Computed values

At the PBEsol level, WNbGe$_{2}$ (space group P$\bar{6}$m2) shows a bulk elastic modulus of 187 GPa.